{"compound": "orthorhombic silicon carbide", "space_group": "#65", "system": "+1.6% biaxial strain in the (001) plane, other dimensions held", "method": "rev-vdW-DF2", "strain energy [meV atom⁻¹]": 6.288, "mean biaxial stress (tension positive) [GPa]": 4.265}
{"compound": "zinc-blende InP", "space_group": "F-43m", "system": "+3.6% shear strain between [110] and [001]", "method": "Vashishta (force field)", "strain energy [meV atom⁻¹]": 3.779, "τ_shear [GPa]": 1.328}
{"compound": "orthorhombic Zn2CdHgS3Se", "space_group": "#38", "system": "+0.75% biaxial strain in the (100) plane", "method": "DFT-r2SCAN", "strain energy [meV atom⁻¹]": 0.917, "mean biaxial stress (tension positive) [GPa]": 0.838}
{"compound": "rhombohedral CsRbSn2O3", "space_group": "#166", "system": "-0.8% biaxial strain in the (10-10) plane", "method": "DFT (LDA)", "strain energy [meV atom⁻¹]": 0.619, "mean biaxial stress (tension positive) [GPa]": -0.536}
{"compound": "monoclinic SnSi4Ge2C", "space_group": "#8", "system": "-1.5% biaxial strain in the (001) plane", "method": "HISS", "remark": "doubtful", "strain energy [meV atom⁻¹]": 6.088}
{"compound": "Cd3Zn2S4Se", "space_group": "R3m", "system": "-1% uniaxial strain along [11-20]", "method": "DFT-r2SCAN", "strain energy [meV atom⁻¹]": 0.434, "uniaxial stress (tension positive) [GPa]": -0.594}
{"compound": "triclinic As4S3O", "space_group": "#1", "system": "+3% biaxial strain in the (001) plane", "method": "PET-OMAD-S+D3(BJ) (machine-learned potential)", "strain energy [meV atom⁻¹]": 9.249, "mean biaxial stress (tension positive) [GPa]": 2.440}
{"compound": "stannite CZGS", "system": "+1.6% uniaxial strain along [001]", "method": "MACE-MPA-0+D3(BJ) (machine-learned potential)", "strain energy [meV atom⁻¹]": 0.685, "uniaxial stress (tension positive) [GPa]": 0.761}
{"compound": "orthorhombic In5As3SO2", "space_group": "#25", "system": "+1.6% uniaxial strain along [100]", "method": "DFT-r2SCAN", "strain energy [meV atom⁻¹]": 1.613, "uniaxial stress (tension positive) [GPa]": 1.221}
{"compound": "trigonal Al6As5Sb", "space_group": "#156", "system": "+3% biaxial strain in the (0001) plane", "method": "GFN1-xTB (tight binding)", "strain energy [meV atom⁻¹]": 14.40, "mean biaxial stress (tension positive) [GPa]": 3.263}
{"compound": "Nb2WCN2", "space_group": "Amm2", "system": "+1.5% shear strain between [010] and [001]", "method": "PET-OMat-S (machine-learned potential)", "strain energy [meV atom⁻¹]": 1.510, "τ_shear [GPa]": 2.901}
{"compound": "rhombohedral MgSnBr6", "space_group": "#148", "system": "-1.5% biaxial strain in the (0001) plane", "method": "SevenNet-0 (machine-learned potential)", "strain energy [meV atom⁻¹]": 1.386, "mean biaxial stress (tension positive) [GPa]": -0.487}
{"compound": "LiNbO3-type MgTiO3", "space_group": "R3c", "system": "+2% biaxial strain in the (10-10) plane, other dimensions held", "method": "MACE-MPA-0 (machine-learned potential)", "strain energy [meV atom⁻¹]": 8.948, "mean biaxial stress (tension positive) [GPa]": 6.454}
{"compound": "rhombohedral Mg2Hg2Se3Te", "space_group": "#160", "system": "+2% biaxial strain in the (11-20) plane, other dimensions held", "method": "DFT-PBEsol", "strain energy [meV atom⁻¹]": 7.059, "mean biaxial stress (tension positive) [GPa]": 1.875}
{"compound": "monoclinic Pb3SnS4", "space_group": "#12", "system": "+1.5% biaxial strain in the (001) plane", "method": "r2SCAN+SOC", "strain energy [meV atom⁻¹]": 3.272, "mean biaxial stress (tension positive) [GPa]": 1.418}
{"compound": "trigonal ScCu2GaO4", "space_group": "#164", "system": "+2.25% biaxial strain in the (0001) plane, other dimensions held", "method": "DFT-r2SCAN", "strain energy [meV atom⁻¹]": 10.70, "mean biaxial stress (tension positive) [GPa]": 6.389}
{"compound": "rhombohedral SrGaB2O6", "space_group": "#148", "system": "+1% biaxial strain in the (0001) plane, other dimensions held", "method": "PET-OMat-S (machine-learned potential)", "strain energy [meV atom⁻¹]": 2.081, "mean biaxial stress (tension positive) [GPa]": 2.780}
{"compound": "Ga2AlPAs2", "space_group": "I-4m2", "system": "+1.6% biaxial strain in the (001) plane", "method": "BEEF-vdW", "strain energy [meV atom⁻¹]": 3.851, "mean biaxial stress (tension positive) [GPa]": 1.726}
{"compound": "NaLiCdO2", "space_group": "P3m1", "system": "+1.5% biaxial strain in the (11-20) plane", "method": "AM05", "strain energy [meV atom⁻¹]": 2.069, "mean biaxial stress (tension positive) [GPa]": 1.712}
{"compound": "CdZnSi2As4", "space_group": "I-4", "system": "+1% biaxial strain in the (100) plane", "method": "DFT-r2SCAN", "strain energy [meV atom⁻¹]": 1.571, "mean biaxial stress (tension positive) [GPa]": 1.095}
{"compound": "monoclinic SrBi2O4", "space_group": "#12", "system": "+1% uniaxial strain along [001]", "method": "PET-MAD-S 1.6+D3(BJ) (machine-learned potential)", "strain energy [meV atom⁻¹]": 0.206, "uniaxial stress (tension positive) [GPa]": 0.354}
{"compound": "NaCl-type indium monoselenide", "system": "+1.5% biaxial strain in the (001) plane", "method": "DFT-PBEsol", "remark": "doubtful: the k-mesh, or the interpolation on it, may be too coarse", "strain energy [meV atom⁻¹]": 3.501, "mean biaxial stress (tension positive) [GPa]": 1.184}
{"compound": "trigonal HgGeS", "space_group": "#156", "system": "+2.4% biaxial strain in the (0001) plane", "method": "r2SCAN+rVV10", "strain energy [meV atom⁻¹]": 5.523, "mean biaxial stress (tension positive) [GPa]": 1.360}
{"compound": "zinc-blende AlAs", "space_group": "F-43m", "system": "+3.6% shear strain between [001] and [110]", "method": "MACE-MPA-0+D3(BJ) (machine-learned potential)", "strain energy [meV atom⁻¹]": 4.509, "τ_shear [GPa]": 1.762}
{"compound": "ZnSiAs2", "space_group": "R3m", "system": "-1% biaxial strain in the (11-20) plane", "method": "HSE12", "strain energy [meV atom⁻¹]": 1.822, "mean biaxial stress (tension positive) [GPa]": -1.378}
{"compound": "wurtzite cadmium selenide", "system": "-1.5% biaxial strain in the (0001) plane, other dimensions held", "method": "Stillinger-Weber (force field)", "strain energy [meV atom⁻¹]": 5.241, "mean biaxial stress (tension positive) [GPa]": -2.074}
{"compound": "rhombohedral gallium(II) sulfide", "space_group": "#166", "system": "+1.5% shear strain between [11-20] and [0001]", "method": "r2SCAN+D3(BJ)", "strain energy [meV atom⁻¹]": 0.159, "τ_shear [GPa]": 0.156}
{"compound": "delafossite CuInO2", "space_group": "R-3m", "system": "+1.5% uniaxial strain along [11-20]", "method": "DFT-r2SCAN", "strain energy [meV atom⁻¹]": 1.322, "uniaxial stress (tension positive) [GPa]": 2.055}
{"compound": "tetragonal B3As2Sb", "space_group": "#119", "system": "+6.75% shear strain between [001] and [110]", "method": "SCAN", "strain energy [meV atom⁻¹]": 28.86, "τ_shear [GPa]": 9.102}
{"compound": "orthorhombic Na2AgCl3", "space_group": "#71", "system": "-1% biaxial strain in the (001) plane", "method": "PBEsol+D3(BJ)", "strain energy [meV atom⁻¹]": 0.872, "mean biaxial stress (tension positive) [GPa]": -0.600}
{"compound": "tetragonal MgZn2SSe2", "space_group": "#119", "system": "+2% biaxial strain in the (100) plane", "method": "PET-OMAD-S (machine-learned potential)", "strain energy [meV atom⁻¹]": 6.132, "mean biaxial stress (tension positive) [GPa]": 2.159}
{"compound": "rhombohedral LaBiAl2O6", "space_group": "#146", "system": "+3% biaxial strain in the (0001) plane", "method": "MACE-MPA-0 (machine-learned potential)", "strain energy [meV atom⁻¹]": 23.69, "mean biaxial stress (tension positive) [GPa]": 10.63}